Calculated properties

compound, case, functional, result
layer of atomically adsorbed iodine on the (010) face of NiSi terminated by Ni and Si (indexed with b < a < c), 1.16 nm² of surface per periodic cell, rev-vdW-DF2, "Φ at 6.1 adsorbates per nm² 4.90 eV; mean net charge per adsorbate from Bader analysis, coverage 6.1 per nm² -0.29 e; Φ at 6.9 adsorbates per nm² 4.93 eV; mean net charge per adsorbate from Bader analysis, coverage 6.9 per nm² -0.27 e; Φ at 7.8 adsorbates per nm² 4.92 eV; mean net charge per adsorbate from Bader analysis, coverage 7.8 per nm² -0.29 e"
Ti grown pseudomorphically on Pt(100), film thickness of 3 monolayers, r2SCAN+rVV10, work function (WF) 4.17 eV; minimum first-layer–substrate Pt distance 2.70 Å; unsigned Hirshfeld spin moment per atom in the outermost layer 1.14 Bohr magnetons; surface-layer d-band centre with respect to the Fermi level 1.27 eV
tungsten (110) substrate carrying an adsorbed layer of atomic nitrogen, 1.14 nm² of surface per periodic cell, rev-vdW-DF2, "Φ at 8.8 adsorbates per nm² 5.58 eV; mean net charge per adsorbate from Bader analysis, coverage 8.8 per nm² -1.27 e; Φ at 10.5 adsorbates per nm² 5.71 eV; mean net charge per adsorbate from Bader analysis, coverage 10.5 per nm² -1.27 e; Φ at 12.3 adsorbates per nm² 5.86 eV; mean net charge per adsorbate from Bader analysis, coverage 12.3 per nm² -1.30 e"
Os grown pseudomorphically on Ni(110), film thickness of 3 monolayers, r2SCAN+rVV10, work function (WF) 5.40 eV; minimum first-layer–substrate Ni distance 2.51 Å; net Bader charge per atom of the first layer -0.10 e; unsigned Hirshfeld spin moment per atom in the outermost layer 0.03 Bohr magnetons; surface-layer d-band centre with respect to the Fermi level -1.88 eV